Calculated properties

Calculations on the band of the Al-O stretch of OH2 bonded to Al (mixed with the motion of the slab's own bonds; 2 modes per cell) on AlN(0001) covered by 3/4 ML OH + 1/4 ML H2O at Al atop sites (cell area 1.0 nm²) with r2SCAN+rVV10 (remark: the slab has an unscreened polarization field; noisy force constants) yield a Cartesian IFC between the bonded atoms in the bond direction of 9.7 eV/Å² and a share of the assigned vibration in the band of 54 %.